Calculated properties

Compound  Symmetry  System  Method  Remark  Result
HfNiSi4  No. 166  -  MACE-MPA-0 (machine-learned potential)  without LO-TO splitting  highest optical phonon frequency at Γ 375 cm⁻¹
Ge3Si3N8  No. 9  ε_biax = +1.2% in the (001) plane  LDA  doubtful  directionally averaged hole effective mass (harmonic mean) 1.329 m₀
KCu3O2  R-3m  at 2.5 GPa  HSE03  -  computed Eg (direct) 2.804 eV
YSc3Al3N7  No. 160  -  PET-OMAD-S (machine-learned potential)  -  elastic stiffness coefficient c44 134.3 GPa; Poisson's ratio νH in the Hill approximation 0.213; polycrystalline longitudinal elastic wave velocity vl 9.375 km/s; vt (polycrystal) 5.664 km/s; Debye temperature from elastic constants 855.5 K